Simulation summary

r2SCAN+rVV10 run on TaMoN [P4/nmm] (remark: metallic, and in good metals electrons carry most of the heat) finished: electronic thermal conductivity at 300 K from the Wiedemann–Franz law (PBEsol+SOC) = 63.00 W/m-K, Debye velocity vD = 4.17 km s⁻¹, fastest elastic wave speed in any crystal direction = 7.13 km s⁻¹, min. single-crystal sound speed (all directions) = 3.39 km s⁻¹, longitudinal acoustic impedance of the polycrystalline aggregate = 87.1 MRayl, minimum lattice thermal conductivity at 300 K (Cahill model) = 1.22 W/m-K